Calculated properties

Calculations on Cs4SnTe4 (No. 121) with a learned potential, Reuss's bound at 300 K, on a structure that the potential relaxed and DFT didn't yield a Reuss bulk modulus at 300 K by a learned potential of 12.5 GPa.